When orthorhombic Ca2MgSbAs in Cmc21, No. 36 is calculated with r²SCAN+rVV10, the enthalpy of formation is -1.2 eV atom⁻¹. When monoclinic Y4CuO7 in C2/m, No. 12 is calculated with r2SCAN, the enthalpy of formation is -3.3 eV atom⁻¹. When tetragonal Sr4Zr3O10 in I4/mmm, No. 139 is calculated with r2SCAN, the enthalpy of formation is -3.5 eV atom⁻¹. We ran r²SCAN+U on monoclinic SrV(PO4)2 in C2/m, No. 12 and found that its enthalpy of formation is -2.8 eV atom⁻¹.